Calculated properties

1. Zr2Ni2Cu2GaAl (space group P-4m2): r2SCAN meta-GGA σ_abs/V for a small spherical nanoparticle in water at λ = 400–700 nm 12 μm²/μm³, σ_abs/V for a small spherical nanoparticle in water at λ = 700–1350 nm 5.6 μm²/μm³
2. Tl2GaF5 (space group Cmcm): r2SCAN+SOC valence-band spin-splitting energy 0.00 meV, k-linear spin-splitting coefficient of the valence band 0.00 eV Å, conduction-electron spin splitting 0.00 meV, spin-splitting coefficient α for conduction electrons 0.00 eV Å